r²SCAN gives a-In-Ga-Zn-O (In:Ga:Zn = 1:3:6) containing an H_i defect (charge +1 (hydroxyl), O–Zn bond lengths 1.94, 2.01 and 2.15 Å, H to next O 1.78 Å) (remark: a learned potential made the glass; this method's wavenumbers just missed their lab check) a harmonic O-H stretching frequency of 3169 cm^-1, an O–H bond length of 0.994 angstrom and a Bader net charge on hydrogen of 0.62 e.

LAK on r2SCAN geometries predicts that an O atom (bonded to 3 In and 1 Ga at 1.83 to 2.33 Å) in non-crystalline In–Ga–Zn oxide with [In]:[Ga]:[Zn] = 2:1:1 (defect-free quenched configuration #4) (remark: such values missed their lab check; a learned potential made the glass) has a ¹⁷O C_Q of -2.36 MHz.

optB86b-vdW predicts that an antiparallel-stacked heterobilayer of PtS2 atop H-phase MoTe2 with the stacking sequence AbA AcB (site letters run upward, cations lowercase and anions uppercase, layers constrained to equal in-plane lattice constants) (remark: not checked against measurements; sensitive to the choice of valence shells) has a total energy relative to the AbA BaC configuration of 93.36 meV per unit cell and a vertical separation between the closest atomic planes of neighboring layers of 3.845 angstrom.

RPBE gives a Si dangling bond (backed by three Si, a centre of the Pb family) near the interface of SiO2/Si(110) (0.9 Å into the Si from interface 1, total charge 0, reaction: Si• + HF → Si-F + H) (remark: one path at one site in one model; the released atom ends up bonded, not free; not checked against measurements) an energy barrier from the initial state to the transition state of 0.92 eV, a reverse barrier of 1.14 eV and a reaction energy ΔEr (EFS − EIS) of -0.22 eV.

r2SCAN+rVV10//rev-vdW-DF2 gives splitting of Sc(C2H4)Br2* into ScBr2* + C2H4* on the mixed aluminum/scandium-terminated Al3Sc(111) surface (remark: the same calculation in rev-vdW-DF2 missed its lab check) a transition-state energy relative to the adsorbed reactant of 0.57 eV.

RPBE predicts that the (11-26)[1-100] symmetric tilt grain boundary in hcp Zr (remark: the same calculation in r2SCAN missed its lab check; a lower structure may exist; may depend on the cell's size) has an interfacial energy of the grain boundary of 0.586 J m⁻².

PBE0-D3(BJ)//ωB97X-D3(BJ) predicts that the NbH2⁺ (rearranged) + H + 2e⁻ channel in the electron ionization of gas-phase NbH3 (remark: not checked against measurements; a structure keeps a stray imaginary mode) has a 0 K thermochemical threshold energy of 9.69 eV.

transition-state theory on r2SCAN+rVV10 (no better than guessing on published processes) predicts that the initial uptake of methoxo(methyl)bis(methylcyclopentadienyl)hafnium after the inhibitor bis(dimethylamino)dimethylsilane (100 Pa; a layer with a one-molecule gap in each cell wherever it stays) on pristine W(110) compared to a-SiO2 with a surface OH density of 4.1 per nm² (precursor gas at 10 Pa) (remark: this method missed its lab check on sticking probabilities; first steps on ideal surfaces, not a film's selectivity; one patch of a glass that a learned potential made; the reference surface relaxed to a lower form; the slab has a lower form; this approach missed its lab check on selectivity; uptake on SiO2 may be too high; uptake on W(110) may be too low) has a log10 of the uptake selectivity for W(110) over SiO2 (ratio of rates) at 150 °C of 6.3.

r²SCAN predicts that Zr at the Σ3 (111)[1-10] symmetric tilt grain boundary of bcc Mo (one segregated atom for every 0.69 nm² of boundary) (remark: not checked against measurements) has a surface segregation energy from a substitutional site in bulk Mo, solute at its most stable site on either fracture surface (negative if bound) of -1.09 eV.

HSE06 ΔSCF on r2SCAN+rVV10 geometries predicts that an F atom (bonded to Si of the surface) of reacted ClF3 (split into ClF2HO (with OH from the slab, with no bond to the surface) and F (on Si)) on (101) surface of α-cristobalite SiO2 with a single-silanol density of 4.9 nm⁻² (adsorbed at an areal density of 0.61/nm²) (remark: its lab check passed, but had no case like this; other products may be lower) has a F 1s binding energy (referenced to the vacuum level of the adsorbate-free surface, calibrated to one measured line) of 692.50 eV.

LAK predicts that MoP (space group P-6m2, #187) (at the r2SCAN equilibrium geometry) has a ρ₀λ product along a (constant mean free path approximation) of 13.3 ×10⁻¹⁶ Ω m², a resistivity–mean free path product for transport along c, constant-λ approximation of 9.30 ×10⁻¹⁶ Ω m² and a ρλ product (constant mean free path, from the direction-averaged conductivity) of 11.6 ×10⁻¹⁶ Ω m².

ωB97X-D3(BJ) gives the gas-phase ligand-exchange reaction HfCl4 + AlH3 → HfHCl3 + AlH2Cl an interatomic distance R(Hf-H) of the newly created bond in the first product of 1.83 angstrom, a MBO(Hf–H) for the new bond in the first product of 0.98, a q_Hirshfeld(Hf) in product 1 of 0.66 e, an Al-Cl distance (new bond, second product) of 2.10 angstrom, an Al-Cl Mayer BO (bond formed, product 2) of 1.18 and a Hirshfeld atomic charge of Al in the second reaction product of 0.52 e.

transition-state theory on r2SCAN+rVV10 gives MoOCl4 adsorbed on a full inhibitor layer of pyridine (bound by pyridine → C5H4N* + ½ H2; 4.7 per nm²) on bare W(110) (1.48 nm² cell, gas at 10 Pa) (remark: not checked against measurements; each molecule is taken to wait as the bound ion; the adsorbed precursor is ionized, so this holds only at about one per cell; with estimated vibrations) a base-10 logarithm of the equilibrium fractional coverage of the intact adsorbate at 400 °C, without reactions of 0.0.

r²SCAN gives an O atom (bonded to 2 In and 1 Ga; 3.21 Å from the defect) at an O vacancy (charge +2; the missing O was bonded to 3 In and 1 Ga; nearest metals In at 2.4 Å, In at 2.4 Å, In at 2.7 Å, Ga at 3.0 Å and Ga at 3.5 Å) in In-Ga-O in the amorphous phase (In:Ga at. ratio 3:1) (remark: such values missed their lab check; a learned potential made the glass; includes a lasting rearrangement of the glass) a ¹⁷O C_Q of 5.19 MHz and an asymmetry ηQ of the quadrupole coupling tensor of 0.47.

HISS gives a C interstitial in monoclinic Ga2O3 (total magnetic moment 1 μB for q = +3 and 0 μB for q = +2, metastable configuration at q = +3) (remark: one charge is never the lowest (negative U); one vibration describes it poorly; the host also self-traps holes; such barriers missed their lab check, and real ones can be far lower) a classical barrier for hole capture at charge state +2 (configuration-coordinate diagram) of 0.07 eV and a Marcus-theory energy barrier to hole capture, initial charge +2 of 0.08 eV.

ωB97M-V//r2SCAN+rVV10 predicts that the reaction O-Hf(NMe2)3* + H2O → O-Hf(NMe2)2(OH)* + HNMe2 (co-reactant's ligand exchange; following O-H* + Hf(NMe2)4 → O-Hf(NMe2)3* + HNMe2; the grafted Hf is bonded to two O and one OH of the surface) on hydroxylated monoclinic ZrO2(001) surface with a bridging OH density of 7.5 nm⁻² (periodic surface cell, 1.07 nm²) (remark: r2SCAN+rVV10 missed its lab check on barriers) has an activation barrier relative to an intermediate of 0.25 eV, an ETS relative to separated reactants of -0.88 eV, a reverse reaction barrier measured from an intermediate of 0.50 eV and an overall energy barrier including desorption (largest rise from any state to a later one) of 1.11 eV.